Calculated properties

compound, space group, case, observed, functional, remark, result
W₃NbS₅Te₃, P3m1, "N substitutional on S (N_{S}) (site 3 of 5), 1 in every 15 substituted", -, rev-vdW-DF2, doubtful: it includes the strain energy of another functional's geometry, substitutional energy 1.72 eV
Al₂Cr, -, "(001) thin film, ~12 Å thick, outermost Al replaced by In", -, PBEsol, -, density of states within about 0.2 eV of the Fermi energy 0.712 states/eV per atom; spin polarization ratio near the Fermi energy 12.34 %; largest local magnetic moment (spin contribution) 2.754 Bohr magnetons
In₂TeSe, R3̄m, "P substitutional on Se (P_{Se}), 14.3% P-doped", -, HSE06, -, density of states within about 0.4 eV of the Fermi energy 0.380 states/eV per atom
Sn₄AuPt₂, R3̄m, -, -, r2SCAN, -, ΔH_f -0.42 eV atom⁻¹
AuNiPd₂, R3̄m, -, -, LDA, -, total magnetic moment per atom 0.30 μB per atom
AlTi₃, P6₃/mmc, -, formation enthalpy = -23.5 kcal/mol (298 K), r2SCAN, -, ΔH_f -0.31 eV atom⁻¹
Ta2CrS5Se, Cm, -, -, PBEsol, -, computed band gap E_g 0.00 eV
V₃P, I4̄, "neutral H interstitial defect (Hᵢ), supercell size: 32 atoms, reference: pure elements", -, r2SCAN-L, doubtful: it includes the strain energy of another functional's geometry, E_form -0.15 eV
Ga₂Co, Fddd, "(010) facet, film 4.3 angstroms in thickness", -, r2SCAN, -, WF 4.59 eV
GaTi₄Ge₇, C2, "neutral vacant Ga site (Va_{Ga}), supercell of 48 atoms", -, HSE06, -, density of states within about 0.4 eV of the Fermi energy 0.281 states/eV per atom
alpha-PbO₂, -, "Be substitutional on Pb (Be_{Pb}), 1 in every 8 substituted", -, vdW-DF2, -, net spin magnetic moment per cell 0.002 Bohr magnetons; largest local magnetic moment (spin contribution) 0.003 Bohr magnetons
Sn₃Pb₄S₂Te₅, P1, "Li substitutional on Sn (Li_{Sn}) (next to 3 S and 3 Te), 1 in every 6 substituted", -, PBEsol, -, cell parameter a 4.325 angstrom; b-axis lattice constant 9.803 angstrom; c 10.77 angstrom; mean dopant–neighbour distance over the 6 closest atoms 3.048 angstrom; change in average atomic volume -2.113 %
La9ScSn2, P4/mmm, -, -, r2SCAN, -, cell parameter a 5.057 angstrom; c 15.38 angstrom
Nb2Mn3Pd, P63/mmc, "Pt substituting for Pd, 1 in 6", -, rVV10, -, density of states within about 0.4 eV of the Fermi energy 1.009 states/eV per atom
CrBO₄, I4̄, -, -, WC, -, largest local magnetic moment (spin contribution) 0.915 Bohr magnetons
InMgCsAs₂, C2/m, "neutral vacant As site (Va_{As}) (5-fold site), supercell size: 30 atoms, reference: pure elements", -, HSE06, doubtful: it includes the strain energy of another functional's geometry, E_form 2.94 eV
Ni₂VSi₃, R3m, "As substitutional on Si (As_{Si}) (site 2 of 3), 1 in every 12 substituted", -, HSE06, -, density of states within about 0.4 eV of the Fermi energy 0.285 states/eV per atom
MgFe2, P63/mmc, "neutral Mg vacancy, 36-atom cell", -, PBEsol+DMFT, -, maximum long-time d-shell magnetic moment in the paramagnetic phase 1.938 Bohr magnetons; max. instantaneous d moment 2.412 Bohr magnetons
SnTl₂HgI₄, C2/m, "(010) facet, film 4.6 angstroms in thickness", -, HSE06, -, VBM depth below vacuum 5.92 eV
Au₄Nb, I4/m, "(110) facet, film 13.5 angstroms in thickness", -, r2SCAN+D3(BJ)+SOC, doubtful: it includes the strain energy of another functional's geometry, γ_surf 1.63 J m⁻²
Pd₂CaO₄, I4₁/a, "neutral vacant Ca site (Va_{Ca}), supercell size: 28 atoms, reference: pure elements", -, r2SCAN, -, E_form 9.72 eV
MoWS₃Te, Pm, "ultrathin sheet, 2-layer slab", -, r2SCAN+D3(BJ), -, hole effective mass m_h* harmonically averaged over directions 2.146 m₀
La₂AsSe, I4₁/amd, "(001) facet, film 12.1 angstroms in thickness", -, HSE06, doubtful, WF 2.58 eV
L12 Rh₃Ta, Pm3̄m, "Mg substitutional on Ta (Mg_{Ta}), 1 in every 8 substituted", -, r2SCAN, -, cell parameter a 3.862 angstrom; mean dopant–neighbour distance over the 12 closest atoms 2.756 angstrom; change in average atomic volume -0.104 %
MgCu2In2S5, Cm, -, -, r2SCAN, -, electron effective mass 0.14 m₀
NpFe2Ge2, I4/mmm, "(100) surface, 4.0 Å film", -, r2SCAN+SOC, doubtful, total magnetic moment per atom 0.09 μB per atom
Cd₂Mg₂Te₃Se, C2, -, -, r2SCAN, -, ΔH_f -0.88 eV atom⁻¹
CoRuY₂Si₂, P4̄m2, -, -, OFR2, -, density of states within about 0.4 eV of the Fermi energy 0.576 states/eV per atom
GaAuSc, P6̄m2, "neutral vacant Sc site (Va_{Sc}) (site 1 of 2), supercell size: 36 atoms, reference: pure elements", -, rev-vdW-DF2, doubtful: it includes the strain energy of another functional's geometry, E_form 2.68 eV
CrBiF₆, R3̄, "neutral Bi antisite on the Cr site (Bi_{Cr}), supercell of 32 atoms", -, r2SCAN-L, -, net spin magnetic moment per cell 9 Bohr magnetons; largest local magnetic moment (spin contribution) 2.769 Bohr magnetons
Ti3CuAl2, P2/m, "(001) surface, 20.5 Å film", -, rev-vdW-DF2, -, density of states within about 0.2 eV of the Fermi energy 1.091 states/eV per atom
VMoS₃Te, P3m1, -, -, r2SCAN+rVV10, -, density of states within about 0.4 eV of the Fermi energy 0.250 states/eV per atom; spin polarization ratio near the Fermi energy -9.48 %; largest local magnetic moment (spin contribution) 1.172 Bohr magnetons